Computed values

| compound | space group | method | states at Fermi level with spin-orbit coupling [per eV per atom] |
|---|---|---|---|
| PtLi2Sb | F-43m, No. 216 | r2SCAN | 0.29 |
| AmI4 | P-1, No. 2 | r2SCAN+rVV10 | 0.53 |
| SnYBa | P4/nmm, No. 129 | r2SCAN | 0.11 |
| InSc2Sb | I-4m2, No. 119 | r2SCAN | 0.46 |
| AuNiY2C | P4/mmm, No. 123 | r2SCAN | 0.67 |
| PaCuPO | P4/nmm | r2SCAN | 0.65 |
| In11Pt6La5 | Cmmm, No. 65 | r2SCAN | 0.24 |
| SnNi2Ti2 | P42/mnm, No. 136 | r2SCAN | 0.46 |